Computed values

compound & symmetry & case & theory & theoretical band gap [eV] \\
\hline
spinel CdIn2O4 & Fd-3m & +0.5% uniaxial strain along [001] & DFT-r2SCAN & 1.56 \\
SrMg2La & P4/mmm & - & HSEsol & 0.00 \\
half-Heusler ZrRhSb & - & - & DFT-r2SCAN & 1.31 \\
ordered Sn$_{0.6}$Ge$_{0.2}$Si$_{0.2}$ & R3m, No. 160 & - & HSEsol & 0.00 \\